compound  space group  system  theory  remark  result
Si₄O₅N₂ (amorphous)  -  one Kr atom, at one cell's bottleneck, in a ring of 6 Si, 3 N and 3 O atoms, centred 1.98 Å from the nearest atom of the undisturbed glass, closest contact Kr to O 2.69 Å, at the transition state  r2SCAN+rVV10  a learned potential made the glass  highest harmonic frequency of the guest (host atoms fixed) 200 cm-1; 2nd highest harmonic eigenfrequency of the guest with the glass immobilised 180 cm-1
N interstitial in a TiN(001)/monoclinic HfO₂(010)/TiN(001) stack  -  2.1 Å from the electrode's outer plane at interface 1, 9.4×10¹³ per cm²  HSE  one site in one model; the defect moves or rebonds away from this site  ΔN_Bader of the electrode due to the defect (positive for electrons gained) -1.44; Bader effective charge of the N atom (negative = electrons gained) -1.84 e
amorphous Ga-Zn mixed oxide with a molar Ga-to-Zn ratio of 1:2  -  Ga atom (bonded to 4 O; 3.84 Å from the defect) at interstitial H (charge +1; as a hydroxyl; nearest metals Ga at 2.4 Å, Zn at 2.5 Å, Zn at 2.5 Å, Zn at 2.6 Å and Zn at 2.8 Å)  r²SCAN  not checked against measurements; a learned potential made the glass; includes a lasting rearrangement of the glass; without the cell's charged background, about 0.2 eV higher per unit of positive charge; with the core hole its sign may differ  initial-state chemical shift of the Ga 1s binding energy from its mean in the defect-free film -0.28 eV; Ga 1s binding energy shift without final-state effects, relative to the same atom in the absence of the defect 0.07 eV
one Mo atom on free-standing monolayer 1H-MoSe2 with a vacancy of one Mo and three of its Se neighbours (cut from the upper face)  -  where it lands from above, in a periodic sheet of 77 atoms  HSE06+rVV10 on r2SCAN+rVV10 geometries  -  E_HOMO vs. vacuum level on the side with the atom -5.70 eV; lowest unoccupied eigenvalue aligned to the electrostatic vacuum potential on the atom's side -4.59 eV
P21/c monoclinic HfO₂ with cation-site Nb (3.12%) and anion-site N (1.56%)  -  stress-free, one quasi-random Hf31NbO63N cell  HSE06 on r2SCAN+rVV10 geometries  not checked against measurements  highest occupied state relative to that of the ferroelectric Pca2_1 phase (anion alignment) -0.10 eV; conduction band edge relative to that of the polar Pca21 phase, with levels aligned at the anions -0.04 eV
α-quartz SiO2  P3221  F on O's site next to F on O's site, in its lowest form at each charge  r²SCAN  not checked against measurements  V_rel (q = 0) 9.0 Å^3; formation energy sensitivity to equibiaxial tensile strain in the (001) plane for the defect with charge 0, ∂E_form/∂ε -34 meV/%; rate of change of the formation energy with uniaxial-stress tensile strain along [100], q = 0, lowest value over orientations -58 meV/%; strain sensitivity of the defect formation energy under [100] uniaxial tensile stress, signed maximum over orientations (q = 0) 8 meV/%
surface reaction CHOH_ads → COH_ads + H_ads on single-crystal Ir(211)  -  -  harmonic transition-state theory on rev-vdW-DF2  this method missed its lab check on barriers  200 °C forward rate constant, log10(k/s⁻¹) 9.7; 300 °C forward rate constant, log10(k/s⁻¹) 10.2; 400 °C forward rate constant, log10(k/s⁻¹) 10.6; base-10 logarithm of the per-site reverse rate constant in s⁻¹ at 300 °C and unit coverages 4.4
cuprite (cuprous oxide)  -  Cl interstitial  r²SCAN  the spin is unsure; a lower state may be missing  number of singly occupied orbitals in the 0 charge state 1; number of singly occupied orbitals in the -1 charge state 0.0; μ_Cl in the PAW sphere at defect charge state q = 0 0.08 μ_B
TiN(111), with a full layer of O in the places of the next N, after adsorbing 9.7 Cl per nm²  -  reaction Cl(g) → Cl(surface), 0.93 nm² cell  RPBE//r2SCAN+rVV10  not checked against measurements; a rebuilt layer, which a real surface needn't reach  average ΔE of reaction over the coverage range from zero to the present coverage -2.42 eV
Ni at the Σ5 (310)[001] symmetric tilt grain boundary in bcc Mo  -  substituting for Mo, 1.27 solute atoms per nm²  PBEsol + Landauer transport  the same calculation in r2SCAN missed its lab check on pure metals' clean boundaries  excess specific resistance relative to the clean boundary 0.095 fΩ m²; area-normalized resistance 0.732 fΩ m²; mean reflection coefficient for electrons 48.1 %; Landauer conductance per unit cross-sectional area 0.6570 ×10¹⁵ S/m²
Ne–Ca pair (neutral atoms, isolated)  -  lowest electronic state found, spin-unrestricted  scalar-relativistic r2SCAN  -  Nα − Nβ at R = 1.6 Å 0.00; Nα − Nβ at R = 1.8 Å 0.00; Nα − Nβ at R = 2 Å 0.00; Nα − Nβ at R = 2.2 Å 0.00; Nα − Nβ at R = 2.4 Å 0.00; Nα − Nβ at R = 2.6 Å 0.00
Ti–Ru pair (neutral atoms, isolated)  -  lowest electronic state found, spin-unrestricted  scalar-relativistic LDA  unlike r2SCAN's  Nα − Nβ at R = 0.3 Å 0.00; Nα − Nβ at R = 0.35 Å 0.00; Nα − Nβ at R = 0.45 Å 2; Nα − Nβ at R = 0.5 Å 2
Co on Ti sites of the (011) twin boundary in the C54 polymorph of TiSi₂  -  0.88 solute atoms per nm², with a the shortest axis and c the longest  GGA-PBEsol  not checked against measurements; the solute's site lies off the boundary plane  segregation energy relative to the equivalent site in bulk TiSi₂ (negative if bound), most stable site 0.04 eV
aqueous cleavage of the Ge-S bond of Ge(OH)3-SGeH3 (a cluster model of sulfur-passivated germanium) by H3PO4  -  3 further explicit waters, etchant at 1 mol/L, associative path  ωB97M-V/C-PCM//B3LYP-D4  this method missed its lab check  largest free energy barrier at 25 °C measured from the reactants or any preceding minimum 84.3 kJ/mol; log₁₀(k_TST/s⁻¹) per bond (25 °C, [etchant] = 1 M) -2.0
initially bare wurtzite ZnO(10-10), after adsorbing 8.9 HBr per nm²  -  removal of one surface atom as H2O(g), 1.34 nm² cell  r2SCAN+rVV10  not checked against measurements; a rebuilt layer, which a real surface needn't reach; an upper bound  E_rem, lowest value among the sites found, any ligands sourced from the surface 2.00 eV
β-Si3N4(0001) with 6.0 NH2 and 6.0 NH per nm²  -  etch step (*N)2(*NH)Zr(NH2) + HF(g) → (*N)2(*NH)ZrF + NH3(g) (HF replacing NH2; Zr in place of the reacting Si atom; the site also has a dative bond to *NH), 1.50 nm² cell  HSE06-D3(BJ)//r2SCAN+rVV10  -  computed band gap of the thin slab before the reaction step, including surface states 4.14 eV; energy of the highest occupied state of the initial slab, referenced to vacuum -4.87 eV; pre-reaction lowest unoccupied energy level of the slab with respect to vacuum -0.73 eV; computed thin-slab E_gap incl. surface states after reaction and desorption of any volatile product 4.35 eV; slab HOMO energy vs. vacuum after reaction, with any gas-phase product removed -5.14 eV; lowest unoccupied energy level of the slab relative to vacuum after the reaction step and removal of any gaseous product -0.79 eV